First-principles data

tetragonal BeGeN2 (I-42d) / PBE / volumetric mass density: 4.84 g cm⁻³ / energy above the convex hull of competing phases: 3 meV/atom / cohesive energy: 5.10 eV per atom
monoclinic AgICl8 (C2/c) / PBE / V/N: 37.8 Å^3/atom
hexagonal Ra2Ba2Ta2O9 (P6_3/mmc) / r2SCAN / V/N: 18.0 Å^3/atom
Na2Fe3O4N (P21) / r2SCAN / E_f: -1.42 eV per atom
rhombohedral NaTaCl6 (R-3) / PBE / incompressibility: 7 GPa
rhombohedral LuInN2 (R-3m) / HSE06 / calculated band gap: 2.54 eV
rhombohedral PdSnF6 (R-3) / HSE06 / calculated band gap: 4.10 eV
tetragonal K2ScH4 (I4/mmm) / r2SCAN / V/N: 16.7 Å^3/atom